At the r²SCAN+rVV10 level, Li3PaTi2Te6 (space group C2/m) shows a density of states at the Fermi level with spin-orbit coupling of 0.08 per eV per atom. According to r²SCAN+rVV10, C8H11N3O6S (space group P-1) has a hole mass along the a-axis of 11 mₑ. At the r²SCAN level, ZnInSn2 (space group P4/mmm) shows an interband ε2 at 0.5 eV of 105, an interband ε2 at 0.75 eV of 93, an interband ε2 at 1 eV of 87, an interband ε2 at 1.25 eV of 66, an interband ε2 at 1.5 eV of 42 and an interband ε2 at 2 eV of 21. At the r²SCAN level, Na2TlIn6 (space group R-3m) shows a number of electrons in occupied 6s states per Tl atom of 1.6, a thallium 6s band centre (filled states only, Fermi level at zero) of -5.50 eV, a number of electrons in occupied 6p states per Tl atom of 1.5, a thallium 6p band centre (filled states only, Fermi level at zero) of -3.67 eV, a number of electrons in occupied 5s states per In atom of 1.2 and an indium 5s band centre (filled states only, Fermi level at zero) of -5.22 eV. According to r²SCAN+U+rVV10, CsCrI3 (space group Pbcn) has an average Bader volume of Cs of 40.5 Å³, an average Bader volume of Cr of 13.5 Å³ and an average Bader volume of I of 47.2 Å³. According to r²SCAN, LuAu2 (space group I4/mmm) has a N(EF) of 0.31 per eV per atom. At the r²SCAN level, K3CeTa2O9 (space group P-3m1) shows a number of electrons in occupied 3p states per K atom of 6.0, a potassium 3p band centre (filled states only, Fermi level at zero) of -11.41 eV, a number of electrons in occupied 5d states per Ce atom of 1.5, a cerium 5d band centre (filled states only, Fermi level at zero) of -2.64 eV, a number of electrons in occupied 4f states per Ce atom of 0.9 and a cerium 4f band centre (filled states only, Fermi level at zero) of -1.36 eV. At the r²SCAN level, Y3Ni7Zn2 (space group R-3m) shows an interband ε2 at 0.5 eV of 112, an interband ε2 at 0.75 eV of 79, an interband ε2 at 1 eV of 52, an interband ε2 at 1.25 eV of 32, an interband ε2 at 1.5 eV of 29 and an interband ε2 at 2 eV of 20. According to r²SCAN, BaIr2PdGa4 (space group R-3m) has a real part of the dielectric function at 633 nm of -4.7 and an imaginary permittivity ε″ at 633 nm of 15. According to r²SCAN+U, BaMoF6 (space group R-3) has a rate of change of the band gap with pressure of 6.6 meV/GPa, a computed band-gap deformation potential dE_g/d ln V of -0.06 eV, a computed direct band gap deformation potential ∂Eg,dir/∂ln V of -0.15 eV, a d(log moment)/d(log volume) of 0.00 and a bulk modulus of 9.6 GPa. At the r²SCAN+U level, NiVO(PO4)2 (space group Pnma) shows a conduction-band effective mass of 39.00 mₑ. According to r²SCAN, NiPd2As4 (space group C2/m) has an average Bader charge of Ni of 0.10 e, an average Bader charge of Pd of -0.09 e and an average Bader charge of As of 0.02 e. At the HSE06 + SOC level, BiSbTe3 (space group P2/m) shows a mh* in the heaviest direction of 0.29 mₑ, an effective hole mass for density of states calculations of 0.79 mₑ and a Nv at 300 K of 1.8e+19 per cm³. As measured, BiSbTe3 (R-3m) has a hole mass of 0.14 m_e (single crystal, cyclotron mass, field normal to sample surface, p-type metallic sample, Shubnikov-de Haas oscillations). At the r²SCAN+rVV10 level, WMoTeSe3 (space group P3m1) shows an electron DOS effective mass of 2.0 mₑ, a CB effective density of states at 300 K of 7.3e+19 per cm³, a gap to the next-higher conduction band of 0.00 eV, a hole effective mass of 0.91 mₑ, an effective hole mass for density of states calculations of 1.8 mₑ and a Nv at 300 K of 5.9e+19 per cm³. According to r²SCAN + SOC, K2Ag4Se3 (space group C2/m) has an energy separation of the spin-split valence bands of 0.00 meV, a spin-splitting coefficient αVB of 0.00 eV Å, a conduction-band spin splitting of 0.00 meV and a conduction-band spin-splitting coefficient α of 0.00 eV Å. According to r²SCAN, Y3Pd3InAl2 (space group Amm2) has an In-site Vzz of -2.86 ×10²¹ V/m², an asymmetry parameter of the electric field gradient at In of 0.60, an absolute value of eQV_zz/h at the indium nucleus of 53.4 MHz, a highest ν_NQR(In) of 8.63 MHz, an Al-site Vzz of 0.41 ×10²¹ V/m² and an asymmetry parameter of the electric field gradient at Al of 0.68. At the HSE level, Ca2HfVO6 (space group C2/m) shows a size of the largest magnetic moment inside any vanadium atomic sphere of 0.78 μ_B. According to r²SCAN, ZrNiC (space group P-62m) has a rigidity modulus of 93.0 GPa, a Young's modulus (Y) of 246 GPa, a Poisson ratio of 0.33, a density of 7.84 g/cm3, a bulk modulus of 236 GPa and an A^U of 0.38. At the r²SCAN shifted to the HSE06 gap level, Rb2LiAuH4 (space group Fddd) shows a refractive index along the a axis at 589 nm of 2.13, a refractive index along the b axis at 589 nm of 1.98 and a c-axis refractive index at 589 nm of 1.93. At the r²SCAN level, Nd3O3(PO4) (space group C2/m) shows an electron DOS effective mass of 0.76 mₑ, a CB effective density of states at 300 K of 1.7e+19 per cm³, a gap to the next-higher conduction band of 0.41 eV, a hole effective mass of 4.4 mₑ, an effective hole mass for density of states calculations of 10 mₑ and a Nv at 300 K of 7.9e+20 per cm³. According to r²SCAN+rVV10, In4As3Te (space group I-42m) has a density of states at the Fermi level with spin-orbit coupling of 0.30 per eV per atom. At the r²SCAN+rVV10 level, Tl3BS4 (space group C2) shows a me* (14° from [100]) of 0.31 mₑ, an electron m* (∥ b) of 0.46 mₑ and an electron effective mass at 14° from c* of 0.99 mₑ. According to r²SCAN, YZr2 (space group Cmcm) has a V/N of 26.2 Å^3/atom. According to r²SCAN+rVV10, Ba2CaBi2 (space group Cmc21) has a V/N of 43.4 Å^3/atom. At the r²SCAN level, Ag5GeO4 (space group P21/c) shows an E_above_hull of 0.0 meV/atom, a cohesive energy per atom of 3.61 eV per atom and a density of 7.72 g/cm3. According to r²SCAN, Ba3Rh2In3 (space group Cmcm) has a V/N of 30.4 Å^3/atom. According to r²SCAN+rVV10, Rb4Ce3NpS8 (space group R-3m) has a conduction-band effective mass of 0.87 mₑ. At the r²SCAN+rVV10 level, Y4RuSe2 (space group Cmcm) shows a N(EF) of 0.61 per eV per atom. According to r²SCAN, Y6BiP3S2 (space group C2/m) has a formation energy from the elements of -1.88 eV per atom. According to r²SCAN, La4Rh7As6 (space group Im-3m) has an absolute value of eQV_zz/h at the arsenic nucleus of 61.2 MHz and a highest ν_NQR(As) of 30.6 MHz. According to r²SCAN+U+rVV10, YInVCl6 (space group P-31c) has an effective mass of conduction electrons within the a–b plane of 2.9 mₑ and an electron effective mass along c of 2.3 mₑ. According to r²SCAN+rVV10, SrC (space group C2/m) has an elastic stiffness C46 of 2.5 GPa.